Within DFT-r2SCAN, CaPd6Au5 (space group Immm) is found to have a N(EF) including spin-orbit coupling of 0.34 per eV per atom.
Within DFT-r2SCAN, tetragonal Sc5Cu2Sb (space group #140) is found to have a N(EF) including spin-orbit coupling of 1.03 per eV per atom.
orthorhombic Ni2SbTe (space group #57) was studied in DFT-r2SCAN, where its N(EF) including spin-orbit coupling equals 0.52 per eV per atom.
Within DFT-r2SCAN, tetragonal Hf4RuZn3 (space group #123) is found to have a N(EF) including spin-orbit coupling of 0.26 per eV per atom and a cohesive energy Ec including the spin-orbit interaction of 4.71 eV/atom.
LaPt3 (space group R-3m) was studied in DFT-r2SCAN, where its N(EF) including spin-orbit coupling equals 0.81 per eV per atom and its cohesive energy Ec including the spin-orbit interaction equals 5.81 eV/atom.
Sn3As2Te6 (space group P-3) was studied in r2SCAN+rVV10, where its N(EF) including spin-orbit coupling equals 0.08 per eV per atom.
Within DFT-r2SCAN, tetragonal FeIr2Zn (space group #123) is found to have a N(EF) including spin-orbit coupling of 0.28 per eV per atom and a cohesive energy Ec including the spin-orbit interaction of 4.93 eV/atom.
Within DFT-r2SCAN, orthorhombic ScHf2Co (space group #63) is found to have a N(EF) including spin-orbit coupling of 0.98 per eV per atom and a cohesive energy Ec including the spin-orbit interaction of 5.26 eV/atom.
tetragonal Ca2AgSn2 (space group #127) was studied in DFT-r2SCAN, where its N(EF) including spin-orbit coupling equals 0.34 per eV per atom.
Within DFT-r2SCAN, Ba4AlSn3 (space group Pmm2) is found to have a N(EF) including spin-orbit coupling of 0.40 per eV per atom.
Within DFT-r2SCAN, monoclinic Bi5Cu2O12 (space group #12) is found to have a N(EF) including spin-orbit coupling of 0.22 per eV per atom.
Cu6TaO8 (space group I422) was studied in DFT-r2SCAN, where its N(EF) including spin-orbit coupling equals 0.31 per eV per atom and its cohesive energy Ec including the spin-orbit interaction equals 4.74 eV/atom.
orthorhombic SrPd5Bi2 (space group #71) was studied in DFT-r2SCAN, where its N(EF) including spin-orbit coupling equals 0.49 per eV per atom.
Within DFT-r2SCAN, Tm3Ir (space group Pnma) is found to have a N(EF) including spin-orbit coupling of 0.67 per eV per atom.
orthorhombic UCoB4 (space group #55) was studied in DFT-r2SCAN, where its N(EF) including spin-orbit coupling equals 0.44 per eV per atom.
hexagonal CaPt3AuB (space group #191) was studied in DFT-r2SCAN, where its N(EF) including spin-orbit coupling equals 0.26 per eV per atom.